Simulation summary

- arsenic triselenide (As₂Se₃) (C2/m), Sc at the As position, 4i Wyckoff site, 6 Se neighbours, mean distance 2.68 Å: DD-RSH-CAM (remark: this charge state isn't settled) r_min(Sc–Se), charge state q = 0 2.65 Å, Sc off-site displacement, q = 0 0.13 Å, r_min(Sc–Se), charge state q = -2 2.63 Å, Sc off-site displacement, q = -2 0.16 Å